Relaxed structures from a DFT study of Sn on In's site near the interface of amorphous HfO2 on amorphous In3GaZn2O8

They can include metastable forms and reference structures, such as a clean host or a free molecule. Learned potentials proposed many of the starting structures, and made any amorphous part.

A periodic cell (Ga10Hf40In29O160SnZn20, charge +1), relaxed in HSE06:
260
Lattice="11 0 0 0 11 0 0 0 26.6804" pbc="T T T"
O 4.356 5.802 0.332
In 1.727 9.247 0.257
O 5.038 0.07 0.544
O 3.487 8.309 0.729
Ga 0.851 4.076 0.773
O 10.54 5.418 0.937
In 9.666 1.831 0.96
Zn 5.109 1.92 1.12
O 0.405 7.824 1.144
O 7.047 5.325 1.43
Zn 6.912 7.401 1.42
O 7.43 9.704 1.488
O 8.864 7.375 1.586
In 1.98 0.96 1.843
In 9.622 9.417 1.792
O 0.717 10.262 1.896
O 0.646 2.583 1.958
O 1.959 5.088 1.967
In 4.888 9.547 1.954
In 3.67 6.56 2.106
Zn 7.228 0.449 2.306
In 8.911 5.286 2.349
Ga 0.738 6.473 2.403
O 9.258 0.432 2.504
O 3.598 2.171 2.468
O 6.489 2.322 2.52
Zn 5.957 4.163 2.464
O 9.214 3.23 2.777
O 5.391 7.658 2.766
O 3.13 10.433 2.913
Zn 3.038 3.854 3.255
O 2.118 7.379 3.28
O 4.618 5.072 3.449
O 5.767 10.753 3.583
O 10.505 5.984 3.667
In 1.532 9.279 3.654
Zn 4.178 0.851 3.878
O 10.264 9.123 3.893
Zn 7.807 2.471 3.982
In 0.025 3.4 4.02
O 7.893 5.651 4.236
In 9.935 0.126 4.531
O 0.66 1.318 4.486
O 1.869 4.03 4.745
In 5.758 6.618 4.659
In 9.23 7.405 4.656
O 7.281 8.126 4.885
O 8.027 0.711 4.968
In 6.639 9.967 5.328
O 3.358 1.233 5.566
O 9.777 3.69 5.627
O 7.046 3.12 5.685
O 3.798 6.945 5.66
O 1.837 9.444 5.722
Ga 8.072 4.682 5.848
In 2.588 5.287 6.218
Sn 1.503 0.963 6.311
O 6.306 5.549 6.345
O 4.745 9.706 6.352
Ga 3.321 8.504 6.489
O 9.906 7.891 6.551
O 10.694 10.984 6.567
Zn 5.494 3.634 6.869
Ga 4.256 0.369 6.986
In 7.585 1.467 6.962
Zn 0.346 9.073 7.011
O 7.45 10.393 7.213
O 5.522 1.592 7.388
O 3.831 4.302 7.491
O 8.793 5.284 7.462
O 0.994 5.489 7.473
In 10.562 3.944 7.634
O 0.933 2.243 7.779
O 2.654 0.208 7.874
Ga 9.133 7.017 7.936
O 9.114 2.27 8.044
Zn 6.338 6.055 8.173
O 2.686 8.127 8.177
In 10.161 0.47 8.597
O 7.523 7.546 8.722
O 6.322 4.075 8.799
O 0.407 9.729 8.879
Zn 1.442 6.678 8.981
In 6.982 9.631 9.065
O 10.386 6.993 9.292
Zn 5.427 1.347 9.44
Zn 2.062 1.942 9.376
In 4.288 4.459 9.545
O 4.994 10.411 9.518
In 2.53 9.722 9.568
O 7.299 1.284 9.694
In 8.022 3.371 9.737
O 10.033 4.205 9.77
O 5.248 6.413 9.829
O 8.975 10.017 9.757
O 3.947 2.444 9.859
O 2.64 5.649 10.24
Ga 10.456 8.762 10.283
O 10.397 1.182 10.504
O 2.272 0.433 10.709
O 1.3 8.028 10.707
Ga 9.781 5.875 10.771
In 6.986 7.037 10.989
O 1.62 2.952 11.15
O 7.994 5.248 11.147
O 6.596 9.051 11.122
In 3.767 7.147 11.173
In 8.478 0.59 11.262
O 9.136 7.641 11.33
O 3.557 9.132 11.491
Ga 5.136 10.123 11.516
In 10.588 3.008 11.591
Zn 0.728 0.365 11.847
O 8.494 2.7 11.763
In 3.541 1.906 11.904
O 4.027 4.057 12.088
In 2.01 4.765 12.094
O 10.773 9.667 12.083
O 5.406 0.877 12.176
O 10.854 5.209 12.154
O 5.406 6.73 12.55
In 1.293 8.3 12.789
Zn 8.026 4.199 12.908
O 8.02 10.677 13.013
O 2.598 6.584 13.133
In 9.099 8.787 13.092
O 10.81 1.501 13.153
Ga 4.954 5.076 13.273
O 2.602 0.996 13.537
O 5.183 9.856 13.647
O 6.371 4.076 13.795
O 10.677 7.466 13.848
O 1.222 3.915 13.928
Zn 5.856 8.051 13.982
O 7.713 7.734 14.1
Hf 6.347 0.408 14.215
Zn 3.36 10.366 14.33
O 9.182 4.579 14.412
Hf 10.955 5.558 14.368
O 2.23 8.758 14.628
Zn 9.789 0.735 14.721
Hf 1.19 2.018 14.686
O 4.307 5.3 15.004
O 5.201 1.92 15.092
Hf 3.124 7.002 15.348
O 8.068 0.45 15.383
O 0.496 10.952 15.388
Zn 8.279 6.721 15.58
O 10.448 2.446 15.66
O 4.885 7.98 15.674
Hf 5.817 3.898 15.777
O 1.475 5.904 15.799
O 2.461 2.376 16.225
O 9.999 5.946 16.243
O 5.857 10.76 16.175
O 3.115 10.715 16.283
O 7.479 2.807 16.386
Hf 9.249 3.863 16.443
O 6.948 5.449 16.39
Hf 1.367 9.74 16.689
Hf 4.339 1.209 16.848
O 7.641 7.942 17.07
O 2.462 7.829 17.236
Hf 5.811 8.936 17.204
Hf 7.786 0.924 17.317
O 4.66 3.393 17.341
O 10.79 8.293 17.383
O 0.141 4.124 17.595
Hf 0.642 6.416 17.629
O 9.473 10.698 17.671
Hf 2.022 3.325 17.907
O 9.249 2.096 18.237
O 8.639 4.669 18.22
O 5.947 1.276 18.322
Hf 7.083 6.03 18.356
O 5.31 7.399 18.436
Hf 9.043 8.82 18.351
O 4.499 9.907 18.528
O 7.222 10.035 18.521
O 1.29 10.685 18.477
O 3.364 1.895 18.678
O 2.184 5.195 18.703
O 0.901 2.152 19.126
Hf 10.489 0.584 19.23
O 5.983 4.813 19.33
Hf 5.245 3.001 19.449
Hf 10.06 3.698 19.435
Hf 3.644 8.166 19.424
O 10.699 5.902 19.504
O 8.35 7.202 19.504
O 1.535 7.749 19.766
O 10.028 9.504 20.001
Hf 5.901 10.711 20.032
Hf 2.501 0.697 20.097
O 6.83 2.446 20.516
Hf 1.545 5.803 20.632
O 4.521 1.051 20.727
O 9.835 1.965 20.701
O 8.727 4.521 20.739
O 3.645 6.564 20.661
O 2.725 9.744 20.762
O 5.07 9.037 20.909
O 0.64 0.212 21.003
O 0.495 4.014 21.034
Hf 9.316 6.363 21.14
O 4.316 3.701 21.161
Hf 0.718 9.097 21.197
O 7.321 10.641 21.39
O 2.309 1.945 21.724
O 0.123 7.002 21.883
Hf 7.495 3.498 21.995
Hf 0.324 2.171 22.073
O 8.059 7.626 22.108
Hf 4.408 5.505 22.238
O 6.428 5.223 22.4
O 2.27 5.649 22.537
Hf 3.911 9.161 22.61
Hf 4.166 2.167 22.656
Hf 8.222 9.538 22.673
O 1.974 8.582 22.836
O 10.238 9.42 22.804
O 4.233 0.055 23.127
O 8.882 5.383 23.088
O 6.208 2.374 23.27
O 8.906 2.636 23.283
O 4.802 7.392 23.28
O 4.051 4.066 23.649
O 0.608 0.698 23.718
O 0.434 3.27 23.822
Hf 7.29 6.599 23.806
Hf 1.366 6.878 23.82
O 7.303 8.658 24.28
O 8.634 10.928 24.259
O 3.221 1.841 24.562
Hf 9.731 4.238 24.557
Hf 7.557 1.723 24.679
Hf 10.531 10.271 24.687
O 10.957 5.928 24.922
O 3.766 9.228 24.856
O 6.162 0.211 24.958
O 5.782 5.832 25.011
O 2.828 6.329 25.052
Hf 1.183 1.93 25.245
O 0.598 8.521 25.25
Hf 4.154 0.143 25.263
O 8.061 3.523 25.496
O 8.442 6.266 25.495
Hf 3.861 4.363 25.615
Hf 4.511 7.416 25.589
Hf 7.324 9.914 26.082
O 10.869 0.601 26.191
O 10.621 3.149 26.232
O 9.321 9.175 26.234
O 2.191 3.509 26.307
Zn 6.774 4.701 26.309
O 5.284 3.217 26.41
Hf 10.05 7.129 26.368
O 2.392 0.297 26.486
O 7.978 0.981 26.642
O 6.053 8.341 26.576

A periodic cell (Ga10Hf40In29O160SnZn20, charge +1), relaxed in HSE06:
260
Lattice="11 0 0 0 11 0 0 0 26.6804" pbc="T T T"
O 5.228 3.403 0.036
O 4.319 5.892 0.339
In 1.709 9.266 0.266
O 5.073 0.064 0.512
O 3.497 8.371 0.69
Ga 0.805 4.116 0.765
In 9.676 1.8 0.902
O 10.43 5.388 0.929
O 0.447 7.736 1.067
Zn 4.998 1.86 1.166
O 7.059 5.43 1.379
Zn 6.915 7.482 1.421
O 7.418 9.745 1.476
O 8.878 7.419 1.632
In 9.579 9.464 1.803
O 0.642 10.208 1.828
In 1.838 0.945 1.989
O 0.562 2.638 1.996
Zn 5.779 4.182 2.031
O 1.898 5.123 1.972
In 4.843 9.605 1.969
In 3.608 6.653 2.096
Zn 7.189 0.512 2.259
In 8.849 5.312 2.372
Ga 0.725 6.533 2.44
O 9.218 0.519 2.491
O 3.513 2.159 2.479
O 6.477 2.374 2.468
O 5.364 7.726 2.727
O 3.11 10.424 2.894
O 9.189 3.351 3.046
Zn 3.115 3.903 3.202
O 4.656 5.126 3.311
O 2.077 7.496 3.255
O 5.721 10.84 3.575
O 10.514 5.933 3.712
In 1.462 9.412 3.77
Zn 4.075 0.856 3.918
In 0.086 3.699 3.941
O 10.157 9.158 3.888
Zn 7.666 2.507 3.993
O 0.948 0.609 4.241
O 7.873 5.729 4.279
In 9.912 0.227 4.518
In 5.688 6.67 4.579
O 1.975 4.15 4.681
In 9.17 7.474 4.673
O 7.196 8.16 4.871
O 7.986 0.746 4.994
In 6.573 10.01 5.312
O 3.257 1.43 5.576
O 10.85 2.717 5.723
O 3.824 6.927 5.652
O 7.123 3.161 5.778
O 1.776 9.117 5.788
Ga 7.752 4.866 5.908
Sn 1.318 1.292 6.208
In 2.643 5.294 6.246
O 4.643 9.768 6.25
O 6.155 5.644 6.375
Ga 3.32 8.459 6.529
O 10.686 0.045 6.558
O 9.833 7.945 6.562
Ga 4.116 0.414 6.908
In 7.605 1.402 7.028
Zn 5.457 3.518 6.968
Zn 0.292 9.137 6.993
O 9.039 5.228 7.133
O 7.395 10.337 7.21
O 5.5 1.53 7.341
O 1.03 5.447 7.486
O 3.833 4.279 7.558
In 10.662 3.852 7.68
O 2.58 0.211 7.835
Ga 9.179 6.93 7.9
O 0.907 2.157 8.042
O 9.119 2.295 8.047
Zn 6.186 6.112 8.208
O 2.863 8.045 8.278
In 10.286 0.51 8.612
O 7.562 7.425 8.706
O 6.357 4.1 8.775
O 0.443 9.694 8.886
Zn 1.48 6.662 8.99
In 7.028 9.538 9.057
O 10.403 6.941 9.271
Zn 5.425 1.233 9.403
Zn 2.156 1.858 9.44
In 2.584 9.72 9.527
O 5.012 10.327 9.545
In 4.305 4.412 9.619
O 7.302 1.274 9.653
O 9.002 10.002 9.73
In 8.023 3.345 9.751
O 10.023 4.199 9.762
O 4.016 2.39 9.896
O 5.25 6.379 9.892
O 2.646 5.597 10.265
Ga 10.482 8.737 10.267
O 10.403 1.147 10.545
O 1.31 7.972 10.712
O 2.326 0.373 10.759
Ga 9.802 5.855 10.778
In 7 6.99 11.046
O 6.633 9.007 11.12
In 8.472 0.548 11.233
O 1.656 2.898 11.211
O 8.013 5.214 11.172
In 3.739 7.133 11.174
O 9.164 7.616 11.316
O 3.563 9.105 11.534
Ga 5.159 10.069 11.532
In 10.604 2.977 11.599
O 8.501 2.66 11.761
Zn 0.755 0.339 11.866
In 3.591 1.869 11.948
O 4.065 4.032 12.085
In 2.029 4.725 12.122
O 10.797 9.641 12.077
O 5.452 0.833 12.184
O 10.866 5.164 12.159
O 5.4 6.718 12.566
In 1.314 8.283 12.788
Zn 8.052 4.156 12.922
O 8.042 10.65 13.005
In 9.123 8.764 13.082
O 10.838 1.481 13.17
O 2.599 6.55 13.152
Ga 4.973 5.061 13.28
O 2.64 0.973 13.57
O 5.216 9.826 13.66
O 6.391 4.061 13.799
O 10.694 7.444 13.844
O 1.244 3.897 13.957
Zn 5.878 8.021 14.002
O 7.734 7.682 14.067
Hf 6.373 0.388 14.215
Zn 3.389 10.331 14.341
O 9.209 4.546 14.42
Hf 10.975 5.541 14.376
O 2.248 8.735 14.634
Zn 9.814 0.713 14.727
Hf 1.213 1.996 14.699
O 4.321 5.277 15.009
O 5.222 1.903 15.092
O 8.09 0.431 15.38
Hf 3.139 6.98 15.353
O 0.52 10.929 15.395
Zn 8.297 6.705 15.577
O 10.473 2.419 15.679
O 4.9 7.96 15.684
Hf 5.836 3.881 15.78
O 1.492 5.888 15.812
O 2.486 2.357 16.236
O 10.015 5.932 16.243
O 5.88 10.751 16.181
O 3.139 10.695 16.291
O 7.499 2.792 16.384
Hf 9.274 3.842 16.448
O 6.959 5.44 16.388
Hf 1.39 9.725 16.7
Hf 4.355 1.197 16.851
O 7.659 7.937 17.058
O 2.479 7.815 17.243
Hf 5.827 8.927 17.208
Hf 7.802 0.911 17.316
O 4.678 3.382 17.344
O 10.807 8.282 17.385
O 0.159 4.116 17.6
Hf 0.66 6.408 17.636
O 9.49 10.691 17.67
Hf 2.04 3.317 17.909
O 9.265 2.088 18.237
O 8.655 4.658 18.218
O 5.963 1.27 18.327
Hf 9.057 8.813 18.346
Hf 7.099 6.018 18.352
O 5.33 7.393 18.445
O 4.516 9.9 18.528
O 7.238 10.025 18.52
O 1.305 10.677 18.484
O 3.381 1.89 18.684
O 2.203 5.185 18.712
O 0.921 2.146 19.129
Hf 10.505 0.578 19.23
O 5.995 4.807 19.326
Hf 10.075 3.689 19.437
Hf 3.663 8.159 19.429
Hf 5.253 2.998 19.455
O 10.716 5.895 19.506
O 8.368 7.194 19.494
O 1.551 7.742 19.765
O 10.036 9.499 20.002
Hf 5.913 10.715 20.026
Hf 2.515 0.702 20.107
O 6.845 2.456 20.514
Hf 1.559 5.797 20.637
O 4.537 1.057 20.733
O 9.854 1.958 20.698
O 8.741 4.521 20.734
O 3.655 6.564 20.675
O 2.742 9.743 20.758
O 5.088 9.043 20.91
O 0.656 0.209 21.009
O 0.504 4.01 21.04
Hf 9.33 6.362 21.134
O 4.332 3.708 21.178
Hf 0.735 9.094 21.19
O 7.341 10.662 21.375
O 2.322 1.952 21.734
O 0.133 6.998 21.884
Hf 7.499 3.519 21.987
Hf 0.334 2.17 22.082
O 8.069 7.632 22.085
Hf 4.405 5.509 22.264
O 6.428 5.241 22.386
O 2.27 5.642 22.545
Hf 3.92 9.172 22.605
Hf 8.248 9.545 22.64
Hf 4.175 2.179 22.671
O 1.989 8.571 22.822
O 10.262 9.423 22.793
O 4.212 0.072 23.128
O 8.874 5.392 23.084
O 6.221 2.39 23.267
O 8.931 2.642 23.251
O 4.834 7.409 23.272
O 0.644 0.701 23.731
O 4.073 4.069 23.685
O 0.448 3.271 23.829
Hf 7.267 6.63 23.776
Hf 1.359 6.885 23.821
O 7.311 8.686 24.24
O 8.652 10.931 24.23
Hf 9.743 4.235 24.533
Hf 7.585 1.71 24.636
O 3.259 1.868 24.603
Hf 10.549 10.269 24.674
O 3.753 9.236 24.829
O 6.157 0.235 24.931
O 10.943 5.934 24.924
O 5.757 5.841 25
O 2.836 6.331 25.034
O 0.602 8.533 25.231
Hf 4.141 0.14 25.27
Hf 1.214 1.928 25.27
O 8.054 3.518 25.46
O 8.405 6.281 25.479
Hf 3.85 4.423 25.649
Hf 4.51 7.453 25.591
Hf 7.321 9.931 26.054
O 10.871 0.602 26.181
O 10.613 3.139 26.225
Zn 6.901 4.833 26.239
O 9.313 9.178 26.224
O 2.162 3.567 26.305
Hf 10.033 7.134 26.375
O 2.394 0.338 26.518
O 6.082 8.352 26.525
O 7.982 0.989 26.601

A periodic cell (Ga10Hf40In29O160SnZn20, net moment 1 μB), relaxed in HSE06:
260
Lattice="11 0 0 0 11 0 0 0 26.6804" pbc="T T T"
O 4.349 5.791 0.322
In 1.726 9.239 0.261
O 5.037 0.059 0.527
O 3.494 8.301 0.712
Ga 0.841 4.071 0.767
O 10.522 5.404 0.915
In 9.657 1.829 0.96
Zn 5.11 1.912 1.117
O 0.414 7.797 1.123
O 7.037 5.319 1.422
Zn 6.907 7.397 1.414
O 7.422 9.701 1.474
O 8.862 7.37 1.556
In 1.966 0.952 1.849
In 9.618 9.409 1.793
O 0.631 2.572 1.932
O 0.713 10.243 1.884
O 1.953 5.082 1.958
In 4.881 9.547 1.957
In 3.672 6.55 2.102
Zn 7.23 0.431 2.338
In 8.905 5.284 2.344
Ga 0.742 6.469 2.404
O 9.253 0.422 2.493
O 3.593 2.169 2.452
O 6.487 2.313 2.509
Zn 5.963 4.158 2.484
O 9.205 3.228 2.767
O 5.392 7.654 2.75
O 3.125 10.43 2.909
Zn 3.033 3.846 3.26
O 2.123 7.38 3.268
O 4.612 5.069 3.447
O 5.762 10.742 3.581
O 10.501 5.973 3.658
In 1.532 9.277 3.676
Zn 4.182 0.856 3.867
O 10.263 9.109 3.886
Zn 7.805 2.471 3.978
In 0.012 3.41 4.024
O 7.884 5.645 4.23
In 9.938 0.12 4.529
O 0.656 1.335 4.476
O 1.865 4.031 4.747
In 5.753 6.618 4.662
In 9.229 7.401 4.667
O 7.275 8.118 4.89
O 8.021 0.709 4.96
In 6.642 9.962 5.339
O 3.363 1.249 5.553
O 9.77 3.706 5.639
O 7.039 3.123 5.679
O 3.804 6.943 5.668
O 1.847 9.417 5.747
Ga 8.068 4.687 5.852
In 2.584 5.289 6.217
Sn 1.501 1.005 6.311
O 6.304 5.546 6.352
O 4.751 9.708 6.369
Ga 3.333 8.496 6.512
O 10.698 0 6.573
O 9.9 7.902 6.563
In 7.591 1.471 6.949
Zn 5.489 3.637 6.864
Ga 4.254 0.383 6.964
Zn 0.341 9.09 7.009
O 7.462 10.397 7.227
O 5.525 1.595 7.398
O 3.822 4.293 7.493
O 8.784 5.293 7.476
O 0.994 5.506 7.481
In 10.559 3.959 7.641
O 0.93 2.268 7.796
O 2.663 0.239 7.879
Ga 9.133 7.026 7.947
O 9.102 2.28 8.06
Zn 6.345 6.06 8.175
O 2.736 8.122 8.22
In 10.156 0.47 8.599
O 7.523 7.553 8.743
O 6.319 4.081 8.808
O 0.422 9.731 8.889
Zn 1.451 6.691 8.983
In 6.984 9.643 9.077
O 10.388 6.998 9.303
Zn 5.42 1.348 9.43
Zn 2.071 1.95 9.377
In 4.287 4.465 9.537
In 2.552 9.743 9.565
O 4.984 10.411 9.552
O 7.288 1.277 9.718
In 8.018 3.368 9.739
O 10.032 4.213 9.785
O 5.248 6.42 9.833
O 8.983 10.016 9.773
O 3.952 2.452 9.876
O 2.643 5.648 10.252
Ga 10.468 8.764 10.287
O 10.398 1.183 10.509
O 2.28 0.442 10.721
O 1.308 8.023 10.721
Ga 9.783 5.881 10.78
In 6.987 7.043 10.986
O 6.601 9.058 11.143
O 1.621 2.956 11.165
O 7.994 5.254 11.16
In 3.763 7.164 11.158
In 8.481 0.59 11.269
O 9.142 7.644 11.341
O 3.551 9.14 11.531
Ga 5.136 10.128 11.53
In 10.587 3.013 11.586
Zn 0.728 0.369 11.842
O 8.496 2.702 11.773
In 3.545 1.91 11.914
O 4.021 4.053 12.115
In 2.012 4.77 12.103
O 10.781 9.671 12.095
O 5.41 0.879 12.206
O 10.857 5.217 12.168
O 5.398 6.735 12.553
In 1.303 8.309 12.797
Zn 8.029 4.206 12.909
O 8.031 10.684 13.029
In 9.104 8.789 13.096
O 10.814 1.505 13.156
O 2.592 6.586 13.162
Ga 4.955 5.083 13.278
O 2.607 1.001 13.551
O 5.188 9.856 13.666
O 6.376 4.087 13.804
O 1.224 3.921 13.943
O 10.683 7.476 13.864
Zn 5.857 8.049 13.98
O 7.716 7.742 14.111
Hf 6.35 0.412 14.216
Zn 3.363 10.367 14.331
O 9.184 4.589 14.419
Hf 10.961 5.566 14.373
O 2.227 8.765 14.649
Zn 9.787 0.736 14.712
Hf 1.19 2.023 14.685
O 4.311 5.301 15.015
O 5.206 1.925 15.1
O 8.07 0.458 15.39
Hf 3.126 6.999 15.35
O 0.493 10.953 15.392
Zn 8.285 6.719 15.58
O 10.445 2.445 15.662
O 4.886 7.979 15.676
Hf 5.817 3.901 15.78
O 1.479 5.907 15.812
O 2.462 2.377 16.227
O 5.86 10.764 16.182
O 10.004 5.95 16.251
O 3.118 10.719 16.287
O 7.481 2.812 16.392
Hf 9.254 3.865 16.441
O 6.948 5.453 16.391
Hf 1.37 9.74 16.683
Hf 4.34 1.211 16.851
O 7.643 7.943 17.07
O 2.472 7.83 17.249
Hf 5.813 8.937 17.202
Hf 7.786 0.926 17.32
O 4.656 3.397 17.345
O 10.794 8.296 17.382
O 0.144 4.123 17.595
Hf 0.646 6.421 17.638
O 9.473 10.698 17.67
Hf 2.025 3.325 17.907
O 9.251 2.095 18.238
O 8.641 4.669 18.217
O 5.947 1.278 18.324
Hf 9.044 8.821 18.348
Hf 7.086 6.031 18.355
O 5.313 7.4 18.435
O 4.5 9.906 18.524
O 7.223 10.034 18.521
O 1.291 10.685 18.474
O 3.365 1.894 18.677
O 2.187 5.194 18.704
O 0.903 2.15 19.122
Hf 10.491 0.582 19.227
O 5.982 4.816 19.326
Hf 10.062 3.695 19.433
Hf 3.638 8.163 19.413
Hf 5.245 3.003 19.45
O 10.699 5.897 19.502
O 8.355 7.201 19.501
O 1.528 7.743 19.758
O 10.026 9.505 19.998
Hf 5.9 10.709 20.031
Hf 2.502 0.694 20.095
O 6.833 2.453 20.512
Hf 1.544 5.799 20.633
O 4.522 1.051 20.723
O 9.838 1.961 20.699
O 8.724 4.516 20.728
O 3.642 6.567 20.657
O 2.726 9.738 20.75
O 5.073 9.037 20.905
O 0.642 0.206 21
O 0.494 4.012 21.029
Hf 9.316 6.356 21.14
O 4.308 3.702 21.153
Hf 0.718 9.093 21.194
O 7.324 10.642 21.383
O 2.308 1.943 21.717
O 0.123 6.998 21.878
Hf 7.498 3.501 21.997
Hf 0.323 2.165 22.076
O 8.061 7.62 22.099
Hf 4.405 5.506 22.236
O 6.424 5.222 22.391
O 2.269 5.649 22.532
Hf 3.913 9.157 22.606
Hf 4.165 2.165 22.654
Hf 8.227 9.534 22.663
O 1.976 8.579 22.825
O 10.242 9.413 22.795
O 4.225 0.054 23.116
O 8.875 5.372 23.073
O 6.205 2.371 23.257
O 8.909 2.631 23.274
O 4.808 7.387 23.268
O 4.048 4.064 23.64
O 0.606 0.696 23.709
O 0.434 3.269 23.813
Hf 7.285 6.597 23.802
Hf 1.364 6.879 23.821
O 8.636 10.924 24.24
O 7.305 8.656 24.263
O 3.219 1.84 24.553
Hf 9.727 4.234 24.555
Hf 7.555 1.714 24.67
Hf 10.53 10.265 24.686
O 3.773 9.222 24.841
O 6.159 0.203 24.939
O 10.954 5.924 24.908
O 5.778 5.825 25.002
O 2.827 6.326 25.039
Hf 1.177 1.923 25.245
O 0.601 8.518 25.238
Hf 4.15 0.139 25.259
O 8.046 3.524 25.474
O 8.443 6.254 25.475
Hf 3.856 4.354 25.608
Hf 4.511 7.411 25.59
Hf 7.322 9.912 26.076
O 10.864 0.593 26.18
O 10.609 3.139 26.212
O 9.317 9.169 26.216
O 2.178 3.513 26.29
Zn 6.761 4.687 26.308
O 5.276 3.198 26.388
Hf 10.045 7.124 26.362
O 2.387 0.295 26.473
O 6.066 8.324 26.549
O 7.978 0.977 26.616
